Computed values

crystal  symmetry  case  method  remark  result
La₆Sn₂ON  Fm-3m  -  SevenNet-l3i5 (machine-learned potential)  -  average volume per atom 26.6 A^3/atom
SnSbTe₃  P2₁/m  same cell size and shape as GeSbTe₃  r2SCAN+rVV10  -  lowest zone-center optical phonon frequency (negative if imaginary) 35.90 1/cm
gold lead chloride (AuPbCl₃)  Pm  -  DFT-PBEsol  -  lowest zone-center optical phonon frequency (negative if imaginary) 42.87 1/cm; orientationally averaged electronic relative permittivity ε_r,∞ 3.968; static refractive index n(0) averaged over directions 1.992
cobalt tantalum silicide (Co₂TaSi₂)  I4/mmm  -  AM05  -  ΔE_f -0.60 eV per atom
K₂SBr₆  Fm-3m  -  DFT-PBEsol  -  orientationally averaged electronic relative permittivity ε_r,∞ 5.353; static refractive index n(0) averaged over directions 2.314; double refraction (n_e − n_o) 0.000
ordered In₀.₇₅Ga₀.₂₅Se₀.₅S₀.₅  R3m  (0001)-plane biaxial strain: -1%  N12-SX  -  theoretical E_g^dir 1.817 eV
AuSbSn  F-43m  -  DFT-PBEsol  doubtful  mean density of states in a window of roughly ±0.2 eV centred on E_F 0.346 states/eV per atom
Zr2Ti3Ir  R-3m  -  DFT-PBEsol  -  second-order elastic constant C33 256.9 GPa; second-order elastic constant C44 53.61 GPa; Hill-averaged Poisson ratio 0.327; longitudinal sound speed in the polycrystalline material 5.261 km/s; v_t (polycrystal) 2.669 km/s; Debye temperature (elastic) 341.4 K